Calculated properties

crystal	symmetry	functional	remark	highest zone-center phonon frequency [cm⁻¹]
VCu3 intermetallic	Pm-3m, #221	SevenNet-l3i5 (machine-learned potential)	without LO-TO splitting	235
RbZn5	P6/mmm	PET-MAD-S 1.6 (machine-learned potential)	without LO-TO splitting	194